Formula	Symmetry	Case	observed	Theory	Remark	Electron affinity [eV]
SnBiSbTe4	R-3m	sheet, 1 layer	-	LDA	-	4.49
CsNa2BO3	-	(100) film, about 9 Å thick, with Se for the outermost O	-	PBE	-	1.69
AlN	F-43m	(110) surface, 6.2 Å film	AlN (phase not stated): electron affinity 1.9 eV (clean surface, approximate)	PBEsol	-	3.31
Cd2SeTe	R3m	(11-20) slab, 4.5 Å slab	-	LDA	-	3.67
HgZnS2	P3m1	(11-20) surface, 4.0 Å film	-	rev-vdW-DF2	-	4.14
monoclinic silver(I) carbonate	-	(001) slab, 15.0 Å slab	-	PW91	-	5.35
iron(II) disulfide (FeS2)	-	slab model of the (001) surface, thickness ~8 Å, Te replacing the outermost S atoms	-	PBE	-	4.03
GeSiO4	P2_1/c	(001) slab, 7.0 Å slab	-	PBE0@PBE	-	3.30
Ruddlesden-Popper rubidium tetrachlorocadmate	-	(100) slab, 13.0 Å slab	-	PBE+D3(BJ)	-	2.98
cubic rubidium hexabromostannate	-	(111) slab, 19.1 Å slab	-	revPBE+D3(BJ)	-	4.83
BiSbSeTe2	P2/m	two-dimensional crystal, 2 ML	-	r²SCAN+D3(BJ)	-	4.44
Sb2SeTe2	R3m	two-dimensional crystal, 2 ML	-	PBE+D3(BJ)	doubtful	4.07
Ge5Si2C	P3m1	(11-20) slab, 7.5 Å slab	-	r2SCAN	-	4.53
YCl3	C2/m	sheet, 1 layer	-	r²SCAN+D3(BJ)	-	3.16
pyrite-type zinc diselenide	-	(110) slab, 4.4 Å slab	-	PBEsol	-	4.30
MoSSe	Cm	sheet, 1 layer	-	rSCAN	doubtful	4.06
rock salt lead(II) telluride	Fm-3m	(001) slab, 16.1 Å slab	PbTe (cubic, Fm-3m): electron affinity 4.6 eV (298 K)	PW91	-	3.74
SiGe	R-3m	(0001) surface, 6.4 Å film, hydrogen-capped	-	WC	-	3.20
rutile hafnia	-	(100) slab, 12.1 Å slab	HfO2 (phase not stated): electron affinity 2.7 eV	HSE06@PBE	-	3.10
AlGaAs2	Cm	(010) slab, 4.0 Å slab	-	LDA	-	3.98
BiSbTe3	C2/m	two-dimensional crystal, 1 ML	-	HSE06	-	4.20
scheelite hafnium germanate	-	(001) slab, 10.4 Å slab	-	LDA	-	4.09
Sb2Se2Te	-	two-dimensional crystal, -1.6% in-plane biaxial strain	-	PW91	doubtful	4.13
stishovite (silicon dioxide)	P4_2/mnm	(100) slab, 8.4 Å slab	SiO2 (amorphous): electron affinity 0.9 eV (298 K)	r²SCAN+rVV10	-	3.69